Computed values

RPBE on r2SCAN geometries predicts that cadmium diffusion via vacancies in W (Im$\bar{3}$m) (substituting for W, as a complex with a vacant W site) (remark: not checked against measurements) has an activation energy for migration in three dimensions of 1.87 eV, a highest saddle-point energy for solute jumps, relative to the most stable solute–vacancy pair of 0.44 eV and a vacancy–solute binding energy, positive for attraction of 0.67 eV.
DFT (r2SCAN) gives a scandium–magnesium defect pair (Sc$_{\mathrm{Ga}}$–Mg$_{\mathrm{Ga}}$) in GaN (in the q = -1 charge state) (remark: such values missed their lab check) an initial-state N 1s core-level shift ΔE$_{B}$ with respect to the perfect crystal for the atom at 1.2 Å from the defect centre of -1.48 eV, an initial-state N 1s core-level shift ΔE$_{B}$ with respect to the perfect crystal for the atom at 2.2 Å from the defect centre of -0.85 eV, an initial-state N 1s core-level shift (CLS) in binding energy vs. pristine bulk, mean over 2 atoms 2.6 Å from the defect centre of -1.12 eV, an initial-state N 1s core-level shift (CLS) in binding energy vs. pristine bulk, mean over 2 atoms 3.2 Å from the defect centre of -0.78 eV, an initial-state N 1s core-level shift ΔE$_{B}$ with respect to the perfect crystal for the atom at 3.5 Å from the defect centre of -1.12 eV and an initial-state N 1s core-level shift ΔE$_{B}$ with respect to the perfect crystal for the atom at 4.6 Å from the defect centre of -0.13 eV.
DFT (r2SCAN) gives the Al-P complex formed by replacing two Ru atoms with one Al and one P in Ru (P6$_{3}$/mmc) (96 atoms in the defect-free supercell) (remark: not checked against measurements; the interaction reaches far, so further shells and periodic images may matter; only an order of magnitude, with no vibrational entropy) an equilibrium log₁₀[c$_{pair}$/(c$_{1}$ c$_{2}$)] in dilute solution at 100 °C (c$_{1}$ and c$_{2}$ for unpaired atoms, all concentrations per host atom) of 2.8 and an equilibrium log₁₀[c$_{pair}$/(c$_{1}$ c$_{2}$)] in dilute solution at 400 °C (c$_{1}$ and c$_{2}$ for unpaired atoms, all concentrations per host atom) of 2.1.
LAK on r2SCAN geometries gives an O atom (bonded to 3 In; 2.73 Å from the defect) at interstitial H (charge -1; as H on metal; nearest metals Ga at 1.5 Å, Ga at 2.5 Å, Ga at 2.7 Å, In at 2.9 Å and In at 3.2 Å) in amorphous In-Ga-Zn oxide (In:Ga:Zn = 2:3:1) (remark: such values missed their lab check; a learned potential made the glass; usually not the lowest form at this charge) a ¹⁷O quadrupolar coupling constant C_Q of 5.62 MHz.
optB88-vdW//rev-vdW-DF2 gives atomic F adsorbed on Al/Rh-terminated RhAl(110) precovered with 9.9 F per nm² (1.01 nm² cell) (remark: the same calculation in rev-vdW-DF2 missed its lab check on clean surfaces; the surface itself rearranges; the layer rearranges into a lower form than its reference; the layer has a lower arrangement that the search missed; the search may have missed a lower arrangement of the layer; may include a further rebuilding of the surface) a binding energy to the surface (negative if bound) of -5.09 eV and an adsorption energy difference from the bare surface (positive if weaker) of -0.33 eV.
vdW-DF2 predicts that SiMe3(NMe2) adsorbed on Pt(111), with a quarter layer of O in fcc hollows (2×2) (coverage 0.94 per nm², intact) (remark: not checked against measurements) has a ΔE$_{ads}$ (negative means binding) of -0.85 eV.
rev-vdW-DF2 predicts that the Pd_2 cluster on α-cristobalite SiO$_{2}$(101) (2.4 OSiMe3/nm², 2.4 OH/nm²) (lowest-lying isomer found, unreacted with the support) (remark: the same calculation in r2SCAN+rVV10 missed its lab check; may include a change of the surface itself; an atom lies within the surface; rests on an intact structure that is metastable against reacting with the surface) has a −E$_{form}$ per atom of the adsorbed cluster, relative to isolated adatoms (positive = stable) of 0.15 eV, a single-atom removal energy, referenced to an isolated adatom on the surface of 0.31 eV, a formation energy per atom relative to the bulk metal of 2.32 eV and a cluster binding energy per atom with respect to atoms in vacuum (> 0 if bound) of 1.70 eV.
RPBE on rescaled r2SCAN geometries predicts that the Cu_Mo-N_i pair in Mo (Im$\bar{3}$m) (separated by 1.92 Å, 4 host atoms adjacent to both, 5 Mo around N, 108-site supercell) (remark: not checked against measurements; the interaction reaches far, so further shells and periodic images may matter) has a binding energy E$_{b}$ (positive values indicate an attractive interaction) of 0.629 eV.
HISS gives vanadium incorporated on the titanium sublattice in anatase (TiO$_{2}$) (μ$_{tot}$(q = +2) = 1 μB, μ$_{tot}$(q = +1) = 0 μB) (remark: the same atoms are lower as another defect; such barriers missed their lab check, and real ones can be far lower) a ΔE$_{b}$ for electron capture, q = +2 (classical, from potential energy curves along the configuration coordinate) of 0.43 eV and a Marcus barrier height for electron trapping at the defect with charge +2 of 0.43 eV.
hybrid DFT (HSE06) predicts that V_O in a-In-Si-O (In:Si = 14:1) (averaged over 3 sites whose O site has 2 In and 1 Si neighbours) (remark: a learned potential made the glass; probably too shallow; leaves out levels buried in the valence band; some of its traps are shallow in r2SCAN, and may ionise in a larger cell) has an occupied Kohn–Sham defect level relative to the CBM, q = 0 of -1.15 eV.
LDA on r2SCAN+rVV10 geometries predicts that Al dopant on the Zr site at the 180° (010) domain wall in orthorhombic Pca2_1 ZrO$_{2}$ (tetragonal mode in phase across the wall, in-register polar layers, -1 charge state, defect position (0, 0, 0) in nonpolar parent cell units, one defect every 54 Å² of wall, non-crossing wall motion (O within its cation tetrahedron)) (remark: not checked against measurements; the wall slides freely from some places; uncorrected for its images' field, which can attract the wall; may be far too low, as this method favours a form midway through the step) has an E$_{a}$ for the wall step through the defect, easier direction of 0.090 eV and an energy barrier for the domain wall to step through the defect in the harder direction of 0.234 eV.
LAK on r2SCAN geometries predicts that an O atom (neighbours Ga at 1.85 Å (which has 4 O), Ga at 1.88 Å (3 O), Ga at 1.90 Å (5 O); 5.4 Å from the defect) at an O vacancy holding one H (charge 0; as H on metal; the missing O was bonded to 3 Ga; nearest metals Ga at 2.0 Å, Ga at 2.1 Å, Ga at 2.1 Å, Ga at 3.0 Å and Ga at 3.2 Å) in amorphous form of Ga$_{2}$O$_{3}$ (remark: a learned potential made the glass; this form is never the stable one in HSE06) has a s-orbital spin population in the atom's PAW sphere of 0.005 electrons and a p component of the local spin magnetization in the PAW sphere of 0.050 electrons.
DFT (r2SCAN) predicts that interstitial germanium diffusion in ZrSiO$_{4}$ (I4$_{1}$/amd) (path: the lowest for long-range travel along one line, charge +4) (remark: depends on the cell's size; a rival form or path lies close; not checked against measurements) has a lowest eigenvalue of the saddle-point elastic dipole tensor relative to the orientation-averaged ground state (positive for lattice expansion) of -10.7 eV, an intermediate principal component of the activation elastic dipole, saddle point minus orientation-averaged ground state (positive if it expands the crystal) of -8.3 eV and a largest principal value of the saddle-point elastic dipole tensor relative to the orientationally averaged ground-state dipole tensor (positive for lattice expansion) of 4.6 eV.
HSE06 on r2SCAN geometries gives a Ga atom (bonded to 4 O at 1.78 to 1.92 Å) in amorphous gallium-zinc oxide (5:1 Ga:Zn) (no defects, quench #3) (remark: such values missed their lab check; a learned potential made the glass) a ⁷¹Ga quadrupolar coupling constant C_Q of 27.4 MHz.
ωB97M(2) with measured sublimation enthalpies and rev-vdW-DF2's formation energy of the solid gives the reaction Ti(CH3)Cl3(g) + 2/3 Si3H8(g) → TiSi2(s) + 2/3 H2(g) + CH4(g) + 3 HCl(g) (remark: the same calculation in ωB97M-V missed its lab check) a reaction enthalpy at 298 K of 0.10 eV.
DLPNO-CCSD(T)/CBS//B3LYP-D4 plus ωB97M-V/SMD solvation gives the splitting of the Si–Si linkage of SiH$_{3}$-SiH$_{3}$ (a cluster representing silicon) by HF dissolved in water (4 extra explicit H2O, [etchant] = 1 M, associative pathway) (remark: this method missed its lab check; a structure keeps a stray imaginary mode) a G$_{rel}$(TS2) for Si-Si scission and H transfer (T = 25 °C, isolated reactants = 0) of 109.3 kJ/mol.
hybrid DFT (HSE06) predicts that Ag on Si's site in diamond cubic Si (Fd-3m) (charge +1, spin 1, about Cs symmetry, nucleus: Si with 4 Si at 2.35 to 2.36 Å, 5.84 Å from the atom with the most spin, mean of 4 alike) (remark: the ground state is unsure; the isotropic part lacks core polarization) has a ²⁹Si HFC A$_{xx}$ (principal value of smallest magnitude) of -2.10 MHz, a ²⁹Si A-tensor principal component of second-largest magnitude of -2.22 MHz and a ²⁹Si HF tensor principal value A$_{ii}$ (largest in magnitude) of -5.34 MHz.
TASK gives O_i near the a-HfO$_{2}$/1L-WS$_{2}$ interface (0.1 Å into the monolayer WS2 from interface 1, bonded to 1 S at charge 0, bonded to 1 H + 1 Hf at charge -2) (remark: one site in one model; one charge is only metastable; the same calculation in HSE06 missed its lab check) a thermodynamic charge transition level ε(0/-1) relative to the valence band maximum of monolayer WS$_{2}$ of 1.92 eV.
DFT (r2SCAN) gives a gallium–boron defect pair (Ga$_{\mathrm{Mg}}$–B$_{\mathrm{Mg}}$) in MgO (charge +2, Cs symmetry, local vibrational mode: the 2nd highest of 4) (remark: its lab check passed, but had no case like this) a harmonic vibrational wavenumber of 1145 cm-1, an ω$_{harm}$ (defect B: ¹¹B → ¹⁰B) of 1186 cm-1 and a harmonic LVM frequency with one ¹⁶O located 1.41 Å from the defect B replaced by ¹⁸O of 1136 cm-1.
RPBE on rescaled rev-vdW-DF2 geometries gives a layer of atomic N on the Rh(100) surface (10.4 N atoms/nm²) (remark: the same calculation in rev-vdW-DF2 missed its lab check on pure metals; metastable, as a structure with two adatoms bonded lies lower) an average binding energy per N with μ_N = E(NH$_{3}$, g) − (3/2) E(H$_{2}$, g), negative if exothermic of 1.18 eV.
DFT (r2SCAN) gives interstitial osmium diffusion in HfN (Fm$\bar{3}$m) a Q$_{B}$(Os, TS) from Bader charge analysis of -0.56 e, an Os magnetic moment at the saddle point of 0 μB, a relaxation volume at the saddle point of 28.4 Å3, a minimum Os-N distance at the transition state of 2.02 Å and a minimum Os-Hf distance at the transition state of 2.26 Å.
r2SCAN on HSE06 geometries gives palladium incorporated on the silicon sublattice (Pd$_{\mathrm{Si}}$) in β-Si$_{3}$N$_{4}$ (P6$_{3}$/m) (charge +1, spin 1/2, about Cs symmetry, nucleus: N with 2 Si at 1.75 Å and 1 Pd at 1.98 Å, 1.98 Å from the atom with the most spin) a C$_{Q}$(¹⁴N) of 3.76 MHz and an atomic spin population (Voronoi partitioning) of 0.142 electrons.
DFT-PBEsol gives the W atom adsorbed on the Si/W-terminated C11b-WSi$_{2}$(103) surface (without surface reconstruction) (remark: the same calculation in r2SCAN missed its lab check on pure metals' adatoms; its lowest form is W on Si's site plus Si adatom; this ideal face wouldn't be stable in equilibrium; may not be converged with the cell's size) an activation energy for diffusion along [010] (formation + migration), stoichiometric crystal at 300 °C of 2.33 eV.
hybrid DFT (HSE06) gives H_i in a-In-Mg-O (In:Mg = 5:1) (mean across samples) (remark: a learned potential made the glass; the activation energy is too high, to judge by measurements on In-Ga-Zn oxides) a macroscopic migration barrier, highest saddle on the easiest long-range path minus deepest-site energy, q = +1 of 1.30 eV.
PBE0-D3(BJ) on r2SCAN+rVV10 geometries predicts that the reaction Hf-O + H2 → Hf-H + H-O of one molecule with one Hf-O bond in amorphous Hf$_{2}$Si$_{2}$O$_{5}$N$_{2}$ network (search over bonds of this kind, lowest result) (remark: the same calculation in r2SCAN+rVV10 missed its lab check on reaction energies; a learned potential made the glass; the search is unsure in glasses with a metal) has a Δ$_{r}$E relative to the infinitely separated molecule and glass, negative if exoergic of -0.37 eV.
optB88-vdW//rev-vdW-DF2 gives TiF$_{4}$ on Al$_{3}$Ti(110) with Al termination and an H precoverage of 17.1 per nm² (lateral cell area: 1.4 nm²) (remark: the same calculation in rev-vdW-DF2 missed its lab check on clean surfaces; the search may have missed a lower arrangement of the layer) a binding energy to the surface (negative if bound) of -1.16 eV.
harmonic transition-state theory on RPBE//rev-vdW-DF2 predicts that the reaction Ir(C2H4)2(Cp)* → Ir(cyclo[CCHCHCHCH])(C2H4)2* + H* on Ir(111) precovered with 3.7 NH per nm² (lateral cell area: 1.61 nm²) (remark: the layer has a lower arrangement that the search missed; the layer rearranges into a lower form than its reference; the search may have missed a lower arrangement of the layer; any barrier to entering the layer is left out; may be too fast, as any rise to the separated fragments isn't counted) has a log10(s$_{r}$) at 300 °C, with s$_{r}$ the reactive sticking coefficient without blocking by the layer of -12.8.
PBEsol on HSE06 geometries predicts that a copper–aluminum defect pair (Cu$_{\mathrm{i}}$–Al$_{\mathrm{Hf}}$) in monoclinic HfO$_{2}$ (charge +1, spin 1/2, about C1 symmetry, nucleus: Cu with 5 O at 1.90 to 2.30 Å, 1 Al at 2.49 Å and 1 Hf at 2.69 Å, part of the defect and with the most spin) (remark: not checked against measurements) has an e²Qq/h for ⁶³Cu of 27.7 MHz.
PBE0-D3(BJ)/SMD//B3LYP-D4 predicts that the wet-etch step in which aqueous H$_{2}$F$_{3}$⁻ breaks the Si-N bond of the SiCN cluster model Si(CH$_{2}$SiH$_{3}$)(OH)$_{2}$-NHSiH$_{3}$ (3 extra explicit H2O, [etchant] = 1 M, associative pathway) (remark: this method missed its lab check; ωB97M-V's Si-N barriers are far below those from measured etch rates) has a ΔG‡ at 25 °C (maximum rise in G from the reactants or any prior minimum) of 59.2 kJ/mol and a log₁₀(k$_{TST}$/s⁻¹) per bond (25 °C, [etchant] = 1 M) of 2.4.
ωB97M-V/SMD//B3LYP-D4 gives the aqueous Si-H bond oxidation of SiF$_{3}$-H by H$_{2}$O$_{2}$ (with NH$_{3}$) (stepwise oxidation mechanism, with 3 additional explicit waters, etchant as a preformed complex at 1 M) (remark: this method missed its lab check; no saddle was found, so a constrained structure stands in for it) a relative electronic energy of TS1 (Si–O formation and H transfer, separated reactants set to zero) of -15.0 kJ/mol.
hybrid DFT (HSE06) gives a complex of one oxygen vacancy and 2 hydrogen atoms near the interface of orthorhombic-phase Hf$_{0.5}$Zr$_{0.5}$O$_{2}$(100) on amorphous SiO$_{2}$ (3.0 Å deep in the o-phase Hf$_{0.5}$Zr$_{0.5}$O$_{2}$, relative to interface 1) (remark: one site in one model) a total spin moment in charge state +2 of 0.00 μB.
ωB97M-V//ωB97X-D3(BJ) predicts that the initial complex formed between RhCl₃ and H₂O₂ in the gas phase before protolytic cleavage to Rh(OOH)Cl₂ and HCl (2S+1 = 1) (remark: not checked against measurements; a ground state's spin is unsure) has a ΔH(298 K) relative to separated reactants of -100.4 kJ/mol.